Computed values

[DFT-r2SCAN] calcium magnesium orthosilicate olivine, evaluated at temperature T = 600 K: a-axis lattice thermal conductivity = 2.7 W/mK, κ_lat (b axis) = 4.0 W/mK, lattice thermal conductivity along [001] = 4.1 W/mK
[r2SCAN+U] CuNiF6 (R-3), at 600 K: a-axis lattice thermal conductivity = 4.9 W/mK, κ_lat (b axis) = 4.9 W/mK, lattice thermal conductivity along [001] = 7.1 W/mK